{"compound": "Ni3Sb2Se2", "space_group": "C2/m", "method": "DFT-r2SCAN", "reflectance at 450 nm [%]": 49, "reflectance at 550 nm [%]": 53, "reflectance at 633 nm [%]": 54, "reflectance at 650 nm [%]": 54}
{"compound": "Y8Pt3PTe4", "space_group": "R-3m, No. 166", "method": "r²SCAN+rVV10", "reflectance at 450 nm [%]": 37, "reflectance at 550 nm [%]": 27, "reflectance at 633 nm [%]": 20, "reflectance at 650 nm [%]": 19}
{"compound": "ordered SrMg0.5Zn0.5Bi2", "space_group": "I-4m2, No. 119", "method": "r²SCAN+rVV10", "reflectance at 450 nm [%]": 50, "reflectance at 550 nm [%]": 37, "reflectance at 633 nm [%]": 29, "reflectance at 650 nm [%]": 27}
{"compound": "KLi4Ag3F12", "space_group": "Im-3", "method": "DFT-r2SCAN", "reflectance at 450 nm [%]": 13, "reflectance at 550 nm [%]": 11, "reflectance at 633 nm [%]": 11, "reflectance at 650 nm [%]": 11}
{"compound": "SrCuTe2Se4", "space_group": "I-42m", "method": "r²SCAN+rVV10", "reflectance at 450 nm [%]": 33, "reflectance at 550 nm [%]": 37, "reflectance at 633 nm [%]": 41, "reflectance at 650 nm [%]": 43}
{"compound": "AgAuZn6", "space_group": "P-6m2, No. 187", "method": "DFT-r2SCAN", "reflectance at 450 nm [%]": 73, "reflectance at 550 nm [%]": 67, "reflectance at 633 nm [%]": 62, "reflectance at 650 nm [%]": 61}
{"compound": "MgNi2In4", "space_group": "R-3m, No. 166", "method": "DFT-r2SCAN", "reflectance at 450 nm [%]": 63, "reflectance at 550 nm [%]": 54, "reflectance at 633 nm [%]": 58, "reflectance at 650 nm [%]": 61}
{"compound": "Ti4InC2Se", "space_group": "P-6m2", "method": "DFT-r2SCAN", "reflectance at 450 nm [%]": 42, "reflectance at 550 nm [%]": 49, "reflectance at 633 nm [%]": 51, "reflectance at 650 nm [%]": 50}